Computed values

[HLE17] Ba2Mn2FeCoP4 (C222), at 9 GPa: near-Fermi-level density of states (DOS, window half-width ≈ 0.2 eV) = 0.633 states/eV per atom
[r²SCAN+D3(BJ)] K5CuO4 (C2/m) (remark: without LO-TO splitting): highest phonon wavenumber at q = 0 (without LO–TO splitting) = 506 1/cm
[PET-MAD-S 1.6 (machine-learned potential)] MoGaN2 (P3m1): incompressibility = 223 GPa
[PBEsol] Sn7Se2Te5 (C2/m), +1.5% shear strain between [100] and [010]: E_strained − E_unstrained = 1.165 meV per atom, shear stress τ = 0.839 GPa
[MS-PBEl] NbAu2 (P6/mmm): near-Fermi-level density of states (DOS, window half-width ≈ 0.2 eV) = 0.301 states/eV per atom, Fermi-surface average of v_F = 6.651 10⁵ m/s
[HISS] AgTaO3 (C2/m), (010) in-plane biaxial strain of +1.6%, no out-of-plane cell relaxation: computed energy band gap = 3.9 eV
[rVV10] ZrMoSe2Te2 (P3m1): incompressibility = 36 GPa
[N12] BaPt3Ga4 (P4/mmm): computed energy band gap = 0.0 eV
[r²SCAN+D3(BJ)] H2Cd2O3 (P-3m1) (remark: without LO-TO splitting): highest phonon wavenumber at q = 0 (without LO–TO splitting) = 3810 1/cm
[r²SCAN] ScAgCuIn (F-43m), -2% biaxial strain in the (001) plane (remark: without LO-TO splitting): highest phonon wavenumber at q = 0 (without LO–TO splitting) = 220 1/cm
[BEEF-vdW] KAuF6 (R-3) (remark: doubtful): average electron effective mass = 5.04 m0
[PBEsol] PbSi2CGe2 (P3m1), +3% isotropic strain within the (11-20) plane: computed energy band gap = 0.0 eV